Calculated properties

- clean TiN(100), ordered monolayer of the thiol C11H22S (R-SH → RS* + ½ H2, R = undec-10-enyl), molecules packed at 3.2 per nm², 2 to a cell: BEEF-vdW on rev-vdW-DF2 geometries (remark: not checked against measurements) reaction energy per molecule (from the uncoated surface and the gas, negative if favourable) -1.60 eV, work function of the uncoated surface 3.14 eV
- bare Rh(111), ordered monolayer of the sulfonic acid C4H10O3S (R-SO3H → RSO3* + ½ H2, R = butyl), 3.22 molecules per nm², 1 per cell: r²SCAN+rVV10 on rev-vdW-DF2 geometries (remark: not checked against measurements) reaction energy per molecule (from the uncoated surface and the gas, negative if favourable) -1.76 eV, work function of the uncoated surface 5.25 eV
- pristine (0001) facet of Re, ordered monolayer of the thiol C8H18S (R-SH → RS* + ½ H2, R = octyl), molecules packed at 4.36 per nm², 2 to a cell: BEEF-vdW on rev-vdW-DF2 geometries (remark: not checked against measurements) reaction energy per molecule (from the uncoated surface and the gas, negative if favourable) -2.10 eV, work function of the uncoated surface 5.23 eV
- pristine (111) facet of Au, ordered monolayer of the phosphonic acid C11H25O3P (R-PO(OH)2 → RPO3H* + ½ H2, R = undecyl), molecules packed at 3.43 per nm², 1 to a cell: optB88-vdW on rev-vdW-DF2 geometries (remark: not checked against measurements; without the herringbone reconstruction) reaction energy per molecule (from the uncoated surface and the gas, negative if favourable) -1.69 eV
- hydroxylated α-Al2O3(0001), with 15.3 bridging OH per nm², ordered monolayer of the silanetriol C11H24O3Si (O-H* + R-Si(OH)3 → O-Si(OH)2R* + H2O, R = undec-10-enyl), 3.41 molecules per nm², 2 per cell: optB88-vdW on rev-vdW-DF2 geometries (remark: not checked against measurements; the silanes aren't cross-linked) reaction energy per molecule (from the uncoated surface and the gas, negative if favourable) -1.58 eV
- pristine (111) facet of Pt, ordered monolayer of the amine C8H19N (R-NH2 → RNH2*, R = octyl), molecules packed at 4.28 per nm², 2 to a cell: r²SCAN+rVV10 on rev-vdW-DF2 geometries (remark: not checked against measurements) reaction energy per molecule (from the uncoated surface and the gas, negative if favourable) -1.78 eV, work function of the uncoated surface 5.84 eV
- bare GaN(10-10), ordered monolayer of the thiol C11H25NS (R-SH → RS* + H*, R = 11-aminoundecyl, H* on a surface anion), 2.43 molecules per nm², 2 per cell: r²SCAN+rVV10 on rev-vdW-DF2 geometries (remark: not checked against measurements) reaction energy per molecule (from the uncoated surface and the gas, negative if favourable) -3.80 eV
- pristine (111) facet of Al, ordered monolayer of the phosphonic acid C8H19O3P (R-PO(OH)2 → RPO3H* + ½ H2, R = octyl), molecules packed at 4.84 per nm², 1 to a cell: optB88-vdW on rev-vdW-DF2 geometries (remark: not checked against measurements; a thicker slab binds a little more weakly) reaction energy per molecule (from the uncoated surface and the gas, negative if favourable) -3.46 eV
- bare MgO(100), ordered monolayer of the thiol C8H18S (R-SH → RS* + H*, R = octyl, H* on a surface anion), 3.25 molecules per nm², 2 per cell: r²SCAN+rVV10 on rev-vdW-DF2 geometries (remark: not checked against measurements; protons moved, so the layer isn't quite the equation's product) reaction energy per molecule (from the uncoated surface and the gas, negative if favourable) -1.23 eV
- bare tetragonal SrTiO3(001), SrO-ended, ordered monolayer of the sulfonic acid C6H6O3S (R-SO3H → RSO3* + H*, R = phenyl, H* on a surface anion), 2.2 molecules per nm², 2 per cell: BEEF-vdW on rev-vdW-DF2 geometries (remark: not checked against measurements) reaction energy per molecule (from the uncoated surface and the gas, negative if favourable) -3.08 eV
- clean TiC(100), ordered monolayer of the thiol C10H5F17S (R-SH → RS* + ½ H2, R = 1H,1H,2H,2H-perfluorodecyl), molecules packed at 3.06 per nm², 2 to a cell: rev-vdW-DF2 (remark: not checked against measurements) reaction energy per molecule (from the uncoated surface and the gas, negative if favourable) -1.47 eV, reaction energy per area (from the uncoated surface and the gas, negative if favourable) -4.5 eV/nm², work function of the uncoated surface 4.69 eV
- bare Ir(111), ordered monolayer of the alcohol C4H10O (R-OH → RO* + ½ H2, R = butyl), 5.24 molecules per nm², 1 per cell: rev-vdW-DF2 (remark: not checked against measurements; a thicker slab probably binds a little more strongly) reaction energy per molecule (from the uncoated surface and the gas, negative if favourable) -0.30 eV, reaction energy per area (from the uncoated surface and the gas, negative if favourable) -1.6 eV/nm²
- bare CoSi2(111), ending in a Si-Co-Si trilayer, ordered monolayer of the thiol C10H5F17S (R-SH → RS* + ½ H2, R = 1H,1H,2H,2H-perfluorodecyl), molecules packed at 2.73 per nm², 1 to a cell: BEEF-vdW on rev-vdW-DF2 geometries (remark: not checked against measurements) reaction energy per molecule (from the uncoated surface and the gas, negative if favourable) -2.02 eV, work function of the uncoated surface 5.36 eV
- bare Pd(111), ordered monolayer of the amine C6H7N (R-NH2 → RNH2*, R = phenyl), 4.36 molecules per nm², 2 per cell: r²SCAN+rVV10 on rev-vdW-DF2 geometries (remark: not checked against measurements; r2SCAN+rVV10's magnetism here may be an artefact; not every molecule is bonded to the surface) reaction energy per molecule (from the uncoated surface and the gas, negative if favourable) -1.25 eV
- clean RuAl(110), ordered monolayer of the thiol C8H18S (R-SH → RS* + ½ H2, R = octyl), molecules packed at 3.99 per nm², 1 to a cell: r²SCAN+rVV10 on rev-vdW-DF2 geometries (remark: not checked against measurements; r2SCAN+rVV10's magnetism here may be an artefact) reaction energy per molecule (from the uncoated surface and the gas, negative if favourable) -2.89 eV, work function of the uncoated surface 4.81 eV
- pristine (111) facet of Ag, ordered monolayer of the phosphonic acid C11H26NO3P (R-PO(OH)2 → RPO3H* + ½ H2, R = 11-aminoundecyl), molecules packed at 3.97 per nm², 2 to a cell: optB88-vdW on rev-vdW-DF2 geometries (remark: not checked against measurements) reaction energy per molecule (from the uncoated surface and the gas, negative if favourable) -2.60 eV
- bare Cu(100), ordered monolayer of the thiol C6HF5S (R-SH → RS* + ½ H2, R = pentafluorophenyl), 3.16 molecules per nm², 2 per cell: rev-vdW-DF2 (remark: not checked against measurements; without the metal adatoms that real thiolates bind) reaction energy per molecule (from the uncoated surface and the gas, negative if favourable) -1.68 eV, reaction energy per area (from the uncoated surface and the gas, negative if favourable) -5.3 eV/nm²
- pristine (110) facet of W, ordered monolayer of the phosphonic acid C18H39O3P (R-PO(OH)2 → RPO3H* + ½ H2, R = octadecyl), molecules packed at 4.04 per nm², 2 to a cell: optB88-vdW on rev-vdW-DF2 geometries (remark: not checked against measurements) reaction energy per molecule (from the uncoated surface and the gas, negative if favourable) -4.88 eV
- bare WC(0001), ending in W, ordered monolayer of the phosphonic acid C12H27O3P (R-PO(OH)2 → RPO3H* + ½ H2, R = dodecyl), molecules packed at 4.55 per nm², 1 to a cell: optB88-vdW on rev-vdW-DF2 geometries (remark: not checked against measurements) reaction energy per molecule (from the uncoated surface and the gas, negative if favourable) -4.38 eV
- pristine (110) facet of Ta, ordered monolayer of the phosphonic acid C11H25O4P (R-PO(OH)2 → RPO3H* + ½ H2, R = 11-hydroxyundecyl), molecules packed at 5.21 per nm², 2 to a cell: optB88-vdW on rev-vdW-DF2 geometries (remark: not checked against measurements) reaction energy per molecule (from the uncoated surface and the gas, negative if favourable) -4.33 eV
- clean AlN(10-10), ordered monolayer of the alcohol C8H18O (R-OH → RO* + H*, R = octyl, H* on a surface anion), molecules packed at 3.24 per nm², 1 to a cell: optB88-vdW on rev-vdW-DF2 geometries (remark: not checked against measurements) reaction energy per molecule (from the uncoated surface and the gas, negative if favourable) -4.08 eV
- bare Ru(10-10), ordered monolayer of the thiol C4H10S (R-SH → RS* + ½ H2, R = butyl), 3.49 molecules per nm², 2 per cell: optB88-vdW on rev-vdW-DF2 geometries (remark: not checked against measurements) reaction energy per molecule (from the uncoated surface and the gas, negative if favourable) -2.65 eV
- clean NiAl(110), ordered monolayer of the carboxylic acid C13H10O2 (R-COOH → RCOO* + ½ H2, R = biphenyl-4-yl), molecules packed at 3.46 per nm², 2 to a cell: BEEF-vdW on rev-vdW-DF2 geometries (remark: not checked against measurements) reaction energy per molecule (from the uncoated surface and the gas, negative if favourable) -1.88 eV, work function of the uncoated surface 4.89 eV
- bare β-Mo2N(001), ordered monolayer of the phosphonic acid C6H7O3P (R-PO(OH)2 → RPO3H* + ½ H2, R = phenyl), 3.69 molecules per nm², 2 per cell: r²SCAN+rVV10 on rev-vdW-DF2 geometries (remark: not checked against measurements; r2SCAN+rVV10's magnetism here may be an artefact; the uncoated surface has a lower, rebuilt form; protons moved, so the layer isn't quite the equation's product) reaction energy per molecule (from the uncoated surface and the gas, negative if favourable) -3.88 eV
- bare monoclinic WO3(001), ordered monolayer of the phosphonic acid C11H23O3P (R-PO(OH)2 → RPO3H* + H*, R = undec-10-enyl, H* on a surface anion), 3.69 molecules per nm², 2 per cell: optB88-vdW on rev-vdW-DF2 geometries (remark: not checked against measurements; protons moved, so the layer isn't quite the equation's product) reaction energy per molecule (from the uncoated surface and the gas, negative if favourable) -3.18 eV
- uncoated rutile-phase TiO2(110), ordered monolayer of the amine C6H7N (R-NH2 → RNH2*, R = phenyl), molecules packed at 2.61 per nm², 1 to a cell: optB88-vdW on rev-vdW-DF2 geometries (remark: not checked against measurements; sensitive to the slab's thickness) reaction energy per molecule (from the uncoated surface and the gas, negative if favourable) -1.80 eV
- uncovered (10-10) surface of hexagonal wurtzite-type ZnO, ordered monolayer of the thiol C6H6S (R-SH → RS* + H*, R = phenyl, H* on a surface anion), molecules packed at 3.98 per nm², 2 to a cell: BEEF-vdW on rev-vdW-DF2 geometries (remark: not checked against measurements) reaction energy per molecule (from the uncoated surface and the gas, negative if favourable) -1.88 eV
- uncoated rutile-phase SnO2(110), ordered monolayer of the thiol C10H5F17S (R-SH → RS* + H*, R = 1H,1H,2H,2H-perfluorodecyl, H* on a surface anion), molecules packed at 3.11 per nm², 2 to a cell: r²SCAN+rVV10 on rev-vdW-DF2 geometries (remark: not checked against measurements; sensitive to the slab's thickness) reaction energy per molecule (from the uncoated surface and the gas, negative if favourable) -2.84 eV
- pristine (111) facet of Ni, ordered monolayer of the alkyne C20H38 (R-C≡CH → RCC* + ½ H2, R = octadecyl), molecules packed at 5.5 per nm², 2 to a cell: optB88-vdW on rev-vdW-DF2 geometries (remark: not checked against measurements) reaction energy per molecule (from the uncoated surface and the gas, negative if favourable) -3.77 eV
- pristine m-ZrO2(-111), ordered monolayer of the thiol C11H22S (R-SH → RS* + H*, R = undec-10-enyl, H* on a surface anion), molecules packed at 4.51 per nm², 2 to a cell: r²SCAN+rVV10 on rev-vdW-DF2 geometries (remark: not checked against measurements; protons moved, so the layer isn't quite the equation's product) reaction energy per molecule (from the uncoated surface and the gas, negative if favourable) -2.04 eV
- bare (010) facet of the β polymorph of Ga2O3, ordered monolayer of the amine C10H6F17N (R-NH2 → RNH2*, R = 1H,1H,2H,2H-perfluorodecyl), molecules packed at 2.91 per nm², 2 to a cell: BEEF-vdW on rev-vdW-DF2 geometries (remark: not checked against measurements; the uncoated surface has a lower, rebuilt form) reaction energy per molecule (from the uncoated surface and the gas, negative if favourable) -2.19 eV
- bare hexagonal La2O3(0001), ordered monolayer of the amine C6H7N (R-NH2 → RNH2*, R = phenyl), 4.99 molecules per nm², 2 per cell: BEEF-vdW on rev-vdW-DF2 geometries (remark: not checked against measurements) reaction energy per molecule (from the uncoated surface and the gas, negative if favourable) -0.45 eV